When Cl⁻ coordination to aqueous [NbCl5(H2O)] forming [NbCl6]⁻ with loss of H2O is calculated with ωB97M-V/SMD//B3LYP-D4 with 12 explicit outer waters plus a DLPNO-CCSD(T) correction found without them (remark: the same calculation in ωB97M-V/SMD missed its lab check; the method's mean absolute error on like measurements is 2.3 log units), the log10 K_assoc at T = 25 °C is -4.1.
We ran PBE0-D3(BJ)/SMD//B3LYP-D4 with 12 explicit outer waters on [Cu(H2O)4]⁺(aq) + HS⁻(aq) ⇌ [Cu(HS)(H2O)](aq) + 3 H2O (ligand, in any protonation state: sulfide) (remark: the same calculation in ωB97M-V/SMD missed its lab check; the method's mean absolute error on like measurements is 2.2 log units) and found that its log10 K_assoc at T = 25 °C is 11.7.
When the aqueous equilibrium [La(H2O)9]³⁺ + HO2⁻ ⇌ [La(HO2)(H2O)7]²⁺ + 2 H2O (ligand, in any protonation state: peroxide) is calculated with ωB97M-V/SMD//B3LYP-D4 with no outer waters (remark: this method missed its lab check; the method's mean absolute error on like measurements is 8.1 log units), the log10 K_assoc at T = 25 °C is 10.6 and the standard Gibbs free energy of reaction at 25 °C is -60.5 kJ/mol.
We ran DLPNO-CCSD(T)/CBS//B3LYP-D4 plus ωB97M-V/SMD solvation with no outer waters on the formation of [Zn(C2O4)2(H2O)]²⁻ from [Zn(C2O4)(H2O)4] and C2O4²⁻ with release of 3 H2O in aqueous solution (ligand, in any protonation state: oxalate) (remark: the same calculation in ωB97M-V/SMD missed its lab check; the method's mean absolute error on like measurements is 9.5 log units) and found that its log10 K_assoc at T = 25 °C is 13.3.